Computed values

* low-density non-crystalline InGaZnO4 (mass density 4.75 g/cm³), Zn atom (neighbours O at 1.92, 1.96 and 1.98 Å; H at 1.62 Å; nearest metal Zn at 2.74 Å; 1.62 Å from the defect) at interstitial H (charge -1; as H on metal; nearest metals Zn at 1.6 Å, Zn at 1.7 Å, Ga at 3.7 Å, In at 3.8 Å and Zn at 3.9 Å): HSE06 ΔSCF on r2SCAN geometries (remark: not checked against measurements; a learned potential made the glass; usually not the lowest form at this charge; includes a lasting rearrangement of the glass; without the cell's charged background, about 0.2 eV higher per unit of positive charge) ΔBE(Zn 2p) relative to the Zn mean in the defect-free film -0.26 eV